Calculated properties

DFT-r2SCAN gives Mg substituting for In at the In core of a 90° Shockley partial in InP (space group F-43m, #216) (Burgers vector 1/6⟨112⟩, line along ⟨110⟩, glide plane (111), core structure: glide set, with the double-period reconstruction, one defect per 16.7 Å of line) a nearest-neighbor distance of Mg in bulk, q = -1 of 2.53 Å and a net charge on the magnesium atom from Löwdin population analysis, for the bulk defect with total charge -1 of 1.43 e.
DFT-r2SCAN gives Mg on Ga's site at the As core of the Frank partial of vacancy type in GaAs (space group F-43m) (Burgers vector 1/3⟨111⟩, line along ⟨110⟩, fault plane (111), lowest core structure found, one defect per 16.0 Å of line) a nearest-neighbor distance of Mg in bulk, q = -1 of 2.54 Å and a net charge on the magnesium atom from Löwdin population analysis, for the bulk defect with total charge -1 of 1.43 e.
DFT-r2SCAN predicts that Mg substituting for Si at the Si core of a 90° Shockley partial in SiC (space group F-43m, #216) (Burgers vector 1/6⟨112⟩, line along ⟨110⟩, glide plane (111), core structure: glide set, with the double-period reconstruction, one defect per 12.3 Å of line) has a d_NN(Mg) at the dislocation core, q = 0 of 2.04 Å, a Löwdin Q(Mg), core site, charge state 0 of 1.57 e, a distance r from the core center, most stable site, charge state 0 of 0.7 Å and an excess Voronoi volume of its most stable site in the clean dislocation core, for charge state 0 of 10.9 %.